Simulation summary

Formula	Space group	System	Method	Remark	Result	expt.
tetragonal Mo3 Ta5	P4/mmm	-	PBEsol	without LO-TO splitting	highest-frequency Γ mode without LO–TO splitting 235 cm^-1	-
tetragonal Ag1 Cd2 Ga1 Se4	I-42m	substitutional germanium impurity at the gallium site, 1 in every 5 substituted	r2SCAN+D3(BJ)	doubtful	ΔE_sub 1.86 eV	-
rhombohedral Ag1 F6 Ru1	R-3	neutral silver self-interstitial, 32-atom supercell, elemental reference states	PET-OMat-S+D3(BJ) (machine-learned potential)	-	E_form 0.56 eV	-
tetragonal Ag1 Al4 In1 Se8	P-42m	-	PBEsol	-	me* 0.18 m0	-
tetragonal zirconium orthogermanate	I4_1/amd	(110) facet, t_film = 9.5 Å	HSE06	-	calculated band gap 5.45 eV	-
BaLaPt8B2	P6/mmm	-	r2SCAN	-	near-Fermi-level density of states (DOS, window half-width ≈ 0.4 eV) 0.383 states/eV per atom	-
triclinic Ge2 Si2 Y3	P-1	-	r2SCAN	-	near-Fermi-level density of states (DOS, window half-width ≈ 0.4 eV) 0.390 states/eV per atom	-
orthorhombic As1 Cr1 Pd1	Pnma	-	HSE06	-	calculated band gap 0.00 eV	-
hexagonal B4 Hf1 Ir3	P6_3/m	neutral antisite boron on the iridium sublattice, 32-atom supercell, elemental reference states	r2SCAN+D3(BJ)	-	E_form 2.82 eV	-
In3AlAs2Sb2	Pm	Cd substituting for In (site 3 of 3), 1 in 12	r2SCAN	-	lattice parameter a 7.654 Å; lattice constant b 4.383 Å; unit-cell edge length c 7.648 Å; average distance from the dopant site to its 4 nearest neighbors 2.706 Å; per-atom volume change ΔV/V0 -0.416 %	-
scheelite-type calcium molybdenum oxide	I4_1/a	-	PET-OMat-S (machine-learned potential)	-	G_Hill 31.93 GPa; modulus of elasticity (Hill average) 83.57 GPa; C11 125.7 GPa; C12 55.84 GPa; C13 46.07 GPa; C33 110.8 GPa	shear modulus = 39.84 GPa (293 K, Hill average from single-crystal elastic constants), Young's modulus = 103 GPa, C11 = 144 GPa (powellite, single crystal, 298 K), C12 = 64.8 GPa (single crystal, 293 K), C13 = 44.6 GPa (single crystal), C33 = 126 GPa (single crystal, 293 K)
monoclinic Cu2 Ga1 Y2	C2/c	-	PBEsol	-	average volume per atom 19.0 Å³ per atom	-
cubic Al1 Cr4 W1	F-43m	neutral interstitial helium atom, 24-atom supercell, elemental reference states	SCAN+rVV10	doubtful: it includes the strain energy of another functional's geometry	E_form 4.99 eV	-
monoclinic neptunium disilicide	C2/c	substitutional tantalum impurity at the neptunium site, 1 in every 8 substituted	LDA	doubtful: it includes the strain energy of another functional's geometry	ΔE_sub 0.83 eV	-
cubic Ac1 Cl1 S1	F-43m	(110) facet, t_film = 12.3 Å	HSE06	-	CBM depth below vacuum 1.41 eV	-
orthorhombic Ca1 Cd1 Pd1	Pnma	(010) facet, t_film = 8.6 Å	HSEsol	doubtful: it includes the strain energy of another functional's geometry	γ_surf 0.96 J/m²	-
monoclinic Al7 As4 In1 P4	Pm	substitutional silicon impurity at the phosphorus site (site 2 of 4), 1 in every 16 substituted	r2SCAN+D3(BJ)+SOC	doubtful: it includes the strain energy of another functional's geometry	ΔE_sub 2.83 eV	-
TaPd6Te	P4/mmm	neutral C interstitial, 32-atom cell	r2SCAN	-	largest host-atom relaxation distance 0.100 Å	-
trigonal In3 La3 Rh1 Sn2	P31m	-	HSE06	-	near-Fermi-level density of states (DOS, window half-width ≈ 0.4 eV) 0.325 states/eV per atom	-
orthorhombic Mo1 S8 Sn1 W2	Pmm2	substitutional indium impurity at the tungsten site (site 1 of 2), 1 in every 4 substituted	rVV10	-	near-Fermi-level density of states (DOS, window half-width ≈ 0.4 eV) 0.460 states/eV per atom	-
cubic dimagnesium silicate	Fd-3m	substitutional beryllium impurity at the silicon site, 1 in every 4 substituted	r2SCAN	-	M_tot per cell 2 Bohr magnetons; largest local spin magnetic moment μ_spin 0.365 Bohr magnetons	-
monoclinic Ni3 Se4 Te2	C2/m	-	r2SCAN+rVV10	-	near-Fermi-level density of states (DOS, window half-width ≈ 0.2 eV) 0.548 states/eV per atom	-
tetragonal VIr	-	substitutional nickel impurity at the vanadium site, 1 in every 16 substituted	PBEsol	-	ΔE_sub 0.55 eV	-
trigonal Co1 Ni2 Pd1	P3m1	-	PBEsol	-	near-Fermi-level density of states (DOS, window half-width ≈ 0.2 eV) 1.401 states/eV per atom; mean Fermi velocity ⟨vF⟩ 2.435 10⁵ m/s; spin polarization near the Fermi level -74.85 %; G_Hill 83.65 GPa; modulus of elasticity (Hill average) 222.6 GPa; C11 351.7 GPa	-